DFT results

[r2SCAN] MgRuO4 in I41md, no. 109, (100) surface plane: vacuum work function = 6.44 eV
[r2SCAN+rVV10] Y2GaSi in P21/m, (10-1) surface: vacuum work function = 2.57 eV
[r2SCAN+rVV10] Sr3HgO in Pm-3m, no. 221, (110) surface plane: vacuum work function = 2.60 eV
[r2SCAN] Co2Ni13 in P-1, no. 2, (2-10) surface plane: vacuum work function = 4.92 eV
[r2SCAN] TiTaSi in Fddd, no. 70, (011) surface plane: vacuum work function = 3.74 eV
[r2SCAN] SrCu4Ag in Cmmm, no. 65, (201) surface plane: vacuum work function = 3.37 eV
[r2SCAN] RhIr2 in Immm, no. 71, (110) surface plane: vacuum work function = 5.40 eV
[LDA] Pd5Al2Si in Pbam, no. 55, (031) surface plane: vacuum work function = 5.05 eV
[PBEsol] hP12-WB2 in P63/mmc, (10-12) surface: vacuum work function = 4.80 eV
[r2SCAN+rVV10] NaSn2Se3 in C2/m, no. 12, (10-1) surface plane: vacuum work function = 4.45 eV
[r2SCAN+rVV10] AuAsTe in C2/m, no. 12, (100) surface plane: vacuum work function = 4.36 eV
[PBEsol] Sc2CoSi2 in C2/m, no. 12, (001) surface plane, without spin polarization: vacuum work function = 3.44 eV